First-principles data

- monoclinic Ni3Cu3Sn2 in Pm, at 10 GPa: DFT (PBEsol) electronic density of states near the Fermi level (within about 0.2 eV) 0.447 states/eV per atom